transition-state theory on HSE06-D3(BJ)//r2SCAN+rVV10 run on SiOCH, modeled as methylated amorphous SiO₂ with 2.8 Si-CH₃ and 1.4 OH per nm², bis(cyclopentadienyl)nickel adsorbed on a full inhibitor layer of (dimethylamino)trimethylsilane (bound by SiMe3(NMe2) + H* → SiC3H9* + C2H7N; 0.7 per nm²), 1.45 nm² supercell (remark: not checked against measurements; one patch of a glass that a learned potential made; the slab may have a lower form; with estimated vibrations) finished: activation energy for molecular desorption from the Arrhenius equation at 250 °C = 0.55 eV, lg(k_des/s⁻¹), molecular desorption, T = 150 °C = 9.6, lg(k_des/s⁻¹), molecular desorption, T = 250 °C = 10.9, lg(k_des/s⁻¹), molecular desorption, T = 350 °C = 11.7
transition-state theory on optB88-vdW//r2SCAN+rVV10 run on amorphous HfO2 with 6.7 F per nm², MoO2Cl2 adsorbed on a full inhibitor layer of (dimethylamino)trimethylsilane (bound by SiMe3(NMe2) + F* → C2H6N* + SiC3H9F; 2.5 per nm²), 1.19 nm² cell (remark: not checked against measurements; one patch of a glass that a learned potential made; the slab has a lower form; with estimated vibrations) finished: activation energy for molecular desorption from the Arrhenius equation at 400 °C = 1.13 eV, lg(k_des/s⁻¹), molecular desorption, T = 250 °C = 7.1, lg(k_des/s⁻¹), molecular desorption, T = 400 °C = 9.5, lg(k_des/s⁻¹), molecular desorption, T = 550 °C = 11.1
transition-state theory on r2SCAN+rVV10 run on Cu (111), bare, (2,4-dimethylpentadienyl)(ethylcyclopentadienyl)ruthenium adsorbed on a full inhibitor layer of acetylacetone (enol) (bound by Hacac → C5H7O2* + ½ H2; 2.7 per nm²), 1.48 nm² supercell (remark: not checked against measurements; with estimated vibrations) finished: activation energy for molecular desorption from the Arrhenius equation at 250 °C = 0.61 eV, log10 of the pre-exponential for desorption of the adsorbed molecule without reaction, in s⁻¹, at 250 °C = 18.9, lg(k_des/s⁻¹), molecular desorption, T = 150 °C = 11.6, lg(k_des/s⁻¹), molecular desorption, T = 250 °C = 13.0
transition-state theory on rev-vdW-DF2//r2SCAN+rVV10 run on TiN(100) (clean surface), Mo(CO)6 adsorbed on a full inhibitor layer of benzenethiol (bound by PhSH → C6H5S* + ½ H2; 2.8 per nm²), less one molecule per cell,, 1.78 nm² supercell (remark: not checked against measurements; its electronic state is in doubt; with estimated vibrations) finished: activation energy for molecular desorption from the Arrhenius equation at 250 °C = 0.79 eV, lg(k_des/s⁻¹), molecular desorption, T = 150 °C = 9.5, lg(k_des/s⁻¹), molecular desorption, T = 250 °C = 11.3, lg(k_des/s⁻¹), molecular desorption, T = 350 °C = 12.5
transition-state theory on ωB97M-V//r2SCAN+rVV10 run on amorphous Si3N4 with 4.3 NH2 and 4.3 NH per nm², tetrakis(dimethylamido)hafnium adsorbed on a full inhibitor layer of phenol (bound by phenol → C6H5O* + H*; 1.7 per nm²), less one molecule per cell,, 1.16 nm² cell (remark: not checked against measurements; one patch of a glass that a learned potential made; the slab has a lower form; with estimated vibrations) finished: activation energy for molecular desorption from the Arrhenius equation at 250 °C = 1.21 eV, lg(k_des/s⁻¹), molecular desorption, T = 150 °C = 8.5, lg(k_des/s⁻¹), molecular desorption, T = 250 °C = 11.3
transition-state theory on optB88-vdW//r2SCAN+rVV10 run on Ru (0001), bare, tricarbonyl(trimethylenemethane)ruthenium adsorbed on a full inhibitor layer of pinacolborane (bound by HBpin → BC6H12O2* + ½ H2; 2.5 per nm²), less one molecule per cell,, 1.57 nm² supercell (remark: not checked against measurements; with estimated vibrations) finished: activation energy for molecular desorption from the Arrhenius equation at 250 °C = 3.36 eV, lg(k_des/s⁻¹), molecular desorption, T = 150 °C = -21.8, lg(k_des/s⁻¹), molecular desorption, T = 250 °C = -14.1, lg(k_des/s⁻¹), molecular desorption, T = 350 °C = -9.0
transition-state theory on r2SCAN+rVV10 run on W (110), bare, dimethylbis(methylcyclopentadienyl)hafnium adsorbed on a full inhibitor layer of acetylacetone (enol) (bound by Hacac → C5H7O2* + ½ H2; 2.7 per nm²), less one molecule per cell,, 1.48 nm² supercell (remark: not checked against measurements; with estimated vibrations) finished: activation energy for molecular desorption from the Arrhenius equation at 250 °C = 1.85 eV, log10 of the pre-exponential for desorption of the adsorbed molecule without reaction, in s⁻¹, at 250 °C = 20.1, lg(k_des/s⁻¹), molecular desorption, T = 150 °C = -1.9, lg(k_des/s⁻¹), molecular desorption, T = 250 °C = 2.3, lg(k_des/s⁻¹), molecular desorption, T = 350 °C = 5.2
transition-state theory on rev-vdW-DF2//r2SCAN+rVV10 run on amorphous MoO3 with 4.1 OH per nm² (a model of molybdenum's native oxide), MoCl5 adsorbed on a full inhibitor layer of butylphosphonic acid (bound by BuPO3H2 + OH* → PC4H10O3* + H2O; 3.4 per nm²), less one molecule per cell,, 1.46 nm² cell (remark: not checked against measurements; one patch of a glass that a learned potential made; the reference layer relaxed to a lower form; with estimated vibrations) finished: activation energy for molecular desorption from the Arrhenius equation at 400 °C = 0.80 eV, lg(k_des/s⁻¹), molecular desorption, T = 250 °C = 9.7, lg(k_des/s⁻¹), molecular desorption, T = 400 °C = 11.4, lg(k_des/s⁻¹), molecular desorption, T = 550 °C = 12.5
transition-state theory on optB88-vdW//r2SCAN+rVV10 run on hydroxylated rutile SnO₂(110) (4.7 terminal and 4.7 bridging OH per nm²), MoF6 adsorbed, 1.29 nm² supercell (remark: not checked against measurements; includes a surface proton's move; sensitive to the slab's thickness) finished: activation energy for molecular desorption from the Arrhenius equation at 250 °C = 0.96 eV, lg(k_des/s⁻¹), molecular desorption, T = 150 °C = 6.0, lg(k_des/s⁻¹), molecular desorption, T = 250 °C = 8.2, lg(k_des/s⁻¹), molecular desorption, T = 350 °C = 9.7, lg(k_des/s⁻¹), molecular desorption, T = 450 °C = 10.7
transition-state theory on optB88-vdW//r2SCAN+rVV10 run on Rh (111), bare, MoO2Cl2 adsorbed on a full inhibitor layer of aniline (bound by aniline → C6H6N* + ½ H2; 3.0 per nm²), less one molecule per cell,, 0.99 nm² supercell (remark: not checked against measurements; its electronic state is in doubt; r2SCAN+rVV10's magnetism here may be an artefact; with estimated vibrations) finished: activation energy for molecular desorption from the Arrhenius equation at 400 °C = 2.21 eV, lg(k_des/s⁻¹), molecular desorption, T = 250 °C = -4.2, lg(k_des/s⁻¹), molecular desorption, T = 400 °C = 0.5, lg(k_des/s⁻¹), molecular desorption, T = 550 °C = 3.5
transition-state theory on HSE06-D3(BJ)//r2SCAN+rVV10 run on GaN(0001) with θ(OH) = 0.75 and θ(H₂O) = 0.25 per top-layer Ga atom, bis(ethylcyclopentadienyl)ruthenium adsorbed, 1.05 nm² supercell (remark: not checked against measurements; the polar slab has an unscreened field; the slab has a lower form) finished: activation energy for molecular desorption from the Arrhenius equation at 250 °C = 0.73 eV, lg(k_des/s⁻¹), molecular desorption, T = 150 °C = 8.9, lg(k_des/s⁻¹), molecular desorption, T = 250 °C = 10.5, lg(k_des/s⁻¹), molecular desorption, T = 350 °C = 11.7, lg(k_des/s⁻¹), molecular desorption, T = 450 °C = 12.4
transition-state theory on optB88-vdW//r2SCAN+rVV10 run on native-oxide model for ruthenium consisting of a disordered RuO₂ layer on Ru(0001) with 3.8 OH per square nanometre, tetrakis(ethylmethylamido)hafnium adsorbed, 1.57 nm² supercell (remark: not checked against measurements; a lower, reacted state exists; includes a change of the surface's moments; includes a rearrangement of the surface; its electronic state is in doubt; one patch of a glass that a learned potential made) finished: activation energy for molecular desorption from the Arrhenius equation at 250 °C = 2.43 eV, lg(k_des/s⁻¹), molecular desorption, T = 150 °C = -6.7, lg(k_des/s⁻¹), molecular desorption, T = 250 °C = -1.1, lg(k_des/s⁻¹), molecular desorption, T = 350 °C = 2.6, lg(k_des/s⁻¹), molecular desorption, T = 450 °C = 5.3
transition-state theory on optB88-vdW//r2SCAN+rVV10 run on bare Mo(110), MoCl5 adsorbed on a full inhibitor layer of FC6H4NH2 (bound by FC6H4NH2 → C6H5NF* + ½ H2; 2.6 per nm²), less one molecule per cell,, 1.54 nm² cell (remark: not checked against measurements; its electronic state is in doubt; with estimated vibrations) finished: activation energy for molecular desorption from the Arrhenius equation at 400 °C = 4.48 eV, lg(k_des/s⁻¹), molecular desorption, T = 250 °C = -25.1, lg(k_des/s⁻¹), molecular desorption, T = 400 °C = -15.5, lg(k_des/s⁻¹), molecular desorption, T = 550 °C = -9.4
transition-state theory on r2SCAN+rVV10 run on hydroxylated m-ZrO₂(-111) with 4.5 bridging OH/nm², MoCl5 adsorbed on a full inhibitor layer of ethanol (bound by EtOH + OH* → C2H5O* + H2O; 4.5 per nm²), 1.33 nm² supercell (remark: not checked against measurements; with estimated vibrations) finished: activation energy for molecular desorption from the Arrhenius equation at 400 °C = 0.50 eV, log10 of the pre-exponential for desorption of the adsorbed molecule without reaction, in s⁻¹, at 400 °C = 16.5, lg(k_des/s⁻¹), molecular desorption, T = 250 °C = 11.7, lg(k_des/s⁻¹), molecular desorption, T = 400 °C = 12.8